{"formula": "MnCdV2O7", "sg": "C2", "xc": "r²SCANh", "remark": "not the ground state; doubtful: it includes the strain energy of another functional's geometry", "enthalpy of mixing ΔH_mix from the C2/m end members Mn2V2O7 and Cd2V2O7 [meV per atom]": 13.10}